DFT results

LaGa2 (P6/mmm), (10-11) surface plane, terminated by Ga over La
functional: r2SCAN meta-GGA
E_surf: 0.99 J/m²

Pb2SmAl3O8 (Pn-3m), V on Al's site
functional: HSE06 hybrid DFT
remark: further charges may be stable; The perfect crystal gains by a distortion that a defect or a carrier set off in another calculation, so it is probably unstable at 0 K, and these numbers are for the undistorted form; 4f levels left out
(1+/2+) charge transition level above the VBM: 1.87 eV
(1+/2+) charge transition level below the CBM: 2.21 eV
(0/1+) charge transition level above the VBM: 3.02 eV
(0/1+) charge transition level below the CBM: 1.05 eV

thallous thiocarbonate (C2/c), (110) surface plane, terminated by Tl over S, from the bulk band edges
functional: r2SCAN+rVV10
E_vac − E_VBM: 4.91 eV

Mn6Ga2C (P4/mmm), (100) surface plane, terminated by Mn2Ga2 over Mn4C
functional: r2SCAN meta-GGA
vacuum work function: 4.22 eV

ZnSiSb2 (I-42d), Va_{Sb}
functional: HSE06 hybrid DFT
(2-/1-) charge transition level above the VBM: 0.77 eV
(2-/1-) charge transition level below the CBM: 0.41 eV
(3-/2-) charge transition level above the VBM: 1.06 eV
(3-/2-) charge transition level below the CBM: 0.12 eV

hafnium zirconate (Pc), Sr_{Hf}-La_{Zr} complex, an ordered alloy
functional: HSE06 hybrid DFT
remark: the host may rearrange around La_Zr–Sr_Hf(+1)
defect magnetic moment μ in the q = +1 state: 2 μB

diantimony trisulfide (P21/m), (21-1) surface plane, terminated by Sb2S3 over Sb2S3, from the bulk band edges
functional: HSE06 hybrid DFT
E_vac − E_VBM: 5.36 eV

Na2LuMoO4(PO4) (Ibca), interstitial H
functional: r2SCAN with HSE06 band edges
remark: further charges may be stable
zero-phonon energy for hole capture at a centre of charge -1: 4.44 eV
reorganization energy for hole capture by the q = -1 defect: 2.81 eV
PL band maximum ħω_max for radiative capture of a VBM hole in charge state -1: 1.64 eV
photoluminescence linewidth at 300 K for recombination of a valence-band hole with the defect in charge state -1: 0.95 eV